Simulation summary

[hybrid DFT (HSE06)] Hf₀.₅Zr₀.₅O₂:Gd (12.5 cat%) in the monoclinic P21/c phase with compensating V_O on 3.12% of sites, stress-free, one quasi-random Hf14Zr14Gd4O62 cell (remark: not checked against measurements): orientationally averaged ε∞ = 4.28
[harmonic transition-state theory on r2SCAN+rVV10//rev-vdW-DF2] reaction acac* → CH3C(O)CHC(CH2)O* + H* on Sc/Si-terminated ScSi(010) (axes c < a < b), acac: acetylacetonate (remark: the same calculation in rev-vdW-DF2 missed its lab check on barriers; the program warned about an electronic state): log10(kf/s⁻¹) at 200 °C = 6.5, log10(kf/s⁻¹) at 300 °C = 7.6, log10(kf/s⁻¹) at 400 °C = 8.4, log10 of the backward rate constant in site⁻¹ s⁻¹ at 300 °C and unit coverages = 1.7
[rev-vdW-DF2] bare Mo(110), ordered monolayer of the phosphonic acid C6H7O3P (R-PO(OH)2 → RPO3* + H2, R = phenyl), 4.77 molecules per nm², 2 per cell (remark: this kind of calculation missed its lab check): d_SAM (top uncoated-surface atom to top adsorbate atom, excl. H) = 7.0 Å
[PBE0-D3(BJ)/SMD//B3LYP-D4 with 12 explicit outer waters] binding of neutral C₆H₆O₂ to [WO(C₆H₄O₂)(OH)₂(H₂O)] in water yielding [WO(C₆H₄O₂)(C₆H₅O₂)(OH)] and 2 H₂O, ligand, in any protonation state: catecholate (remark: not checked against measurements, and ωB97M-V/SMD's mean absolute error on binding constants is 1.8 log units): decimal logarithm of the equilibrium constant K at 25 °C = 1.5